Calculated properties

| compound | space group | method | result |
|---|---|---|---|
| Al<sub>5</sub>N<sub>6</sub>Y | C2/m | PBE | average nearest-neighbor distance around Al (CN = 6) 2.097 angstrom |
| AlO<sub>3</sub>Sc | C2/m | PBE | average nearest-neighbor distance around Al (CN = 6) 1.974 angstrom |
| Al<sub>2</sub>GaLi<sub>3</sub>O<sub>6</sub> | C2/m | PBEsol | average nearest-neighbor distance around Al (CN = 6) 1.924 angstrom; average nearest-neighbor distance around Ga (CN = 6) 1.989 angstrom |
| AlGa<sub>3</sub>InN<sub>5</sub> | P2/m | PBEsol | average nearest-neighbor distance around Al (CN = 6) 2.096 angstrom; average nearest-neighbor distance around Ga (CN = 6) 2.118 angstrom |
| AlN<sub>2</sub>Sc | C2/m | PBEsol | average nearest-neighbor distance around Al (CN = 6) 2.107 angstrom |
| Al<sub>2</sub>GaInO<sub>8</sub>Zn<sub>2</sub> | C2/m | PBE | average nearest-neighbor distance around Al (CN = 6) 1.960 angstrom; average nearest-neighbor distance around In (CN = 6) 2.151 angstrom |
| AlGaInLi<sub>3</sub>O<sub>6</sub> | Cm | PBEsol | average nearest-neighbor distance around Al (CN = 6) 1.953 angstrom; average nearest-neighbor distance around In (CN = 6) 2.168 angstrom |
| Al<sub>2</sub>N<sub>4</sub>ScY | Cmmm | PBE | average nearest-neighbor distance around Al (CN = 6) 2.237 angstrom |
| Al<sub>5</sub>In<sub>3</sub>O<sub>12</sub> | P1 | PBEsol | average nearest-neighbor distance around Al (CN = 6) 1.944 angstrom |
| Sc4InAl2GaN8 | P2/m | PBEsol | average nearest-neighbor distance around Al (CN = 6) 2.122 angstrom; average nearest-neighbor distance around Ga (CN = 6) 2.208 angstrom |
| AlN<sub>3</sub>ScY | P2/m | PBEsol | average nearest-neighbor distance around Al (CN = 6) 2.153 angstrom |
| AlCdCrS<sub>4</sub> | Imma | PBE | average nearest-neighbor distance around Al (CN = 6) 2.438 angstrom |